{"formula": "barium scandium palladium arsenide (Ba2ScPd3As4)", "sg": "P-4m2", "xc": "r2SCAN", "mean imaginary dielectric constant ε₂ due to interband transitions at wavelengths of 800 to 2500 nm": 17}
{"formula": "yttrium zirconium niobium nitride (YZrNbN3)", "sg": "P2_1/m", "xc": "r2SCAN", "mean imaginary dielectric constant ε₂ due to interband transitions at wavelengths of 800 to 2500 nm": 17}
{"formula": "barium calcium magnesium silicide (BaCaMg2Si2)", "sg": "P-3m1", "xc": "r2SCAN", "mean imaginary dielectric constant ε₂ due to interband transitions at wavelengths of 800 to 2500 nm": 6.2}
{"formula": "niobium rhodium sulfide (Nb2RhS6)", "sg": "C2/m", "xc": "r2SCAN+rVV10", "mean imaginary dielectric constant ε₂ due to interband transitions at wavelengths of 800 to 2500 nm": 7.5}
{"formula": "Ti3WIr2", "sg": "Cmmm", "xc": "r2SCAN", "mean imaginary dielectric constant ε₂ due to interband transitions at wavelengths of 800 to 2500 nm": 40}
{"formula": "Ag12Zn3Al", "sg": "P4/mmm", "xc": "r2SCAN", "mean imaginary dielectric constant ε₂ due to interband transitions at wavelengths of 800 to 2500 nm": 22}
{"formula": "strontium palladium platinum nitride (Sr2PdPtN)", "sg": "P4/mmm", "xc": "r2SCAN", "mean imaginary dielectric constant ε₂ due to interband transitions at wavelengths of 800 to 2500 nm": 13}
{"formula": "Mo3N2", "sg": "R-3m", "xc": "r2SCAN", "mean imaginary dielectric constant ε₂ due to interband transitions at wavelengths of 800 to 2500 nm": 35}